Calculations on ZnZrNb2O8 (No. 3) with r2SCAN+rVV10 yield a volume of 11.6 Å³/atom.

With DFT (PBEsol), we obtain for the (170) surface of Sm3Co2Ge3 (Cmcm) (no spin) a work function of 3.04 eV.

Calculations on Ti63Al (No. 42) with DFT (r2SCAN) yield a shear modulus of 53 GPa and a Young's modulus of 138 GPa.

Calculations on the neutral aluminum vacancy (VAl) in Ca4Al6O12Te (No. 217) with DFT (r2SCAN) yield a change of the net moment by a vacancy of 1 μB.

Calculations on the neutral carbon vacancy (VC) in HfZr2Al4C6 (No. 166) (carbon-rich environment) with DFT (r2SCAN) yield a formation energy of 0.04 eV.

Calculations on La4Ni3RuSi4 (No. 115) with DFT (r2SCAN) (remark: the magnetic order is undecided) yield a largest atomic moment of 0.32 μB, a magnetisation of 0.02 T, a size of the spin polarisation at Fermi level of 19 % and a lead of parallel spins over the best other order of 0.0 meV per magnetic atom.

With hybrid DFT (HSE06), we obtain for defect chalcopyrite ZnGa2Se4 (I-4) a volume of 24.5 Å³/atom.

Calculations on Ga2GeO5 (No. 58) with r2SCAN+rVV10 yield a net magnetic moment of 0.00 μB/atom.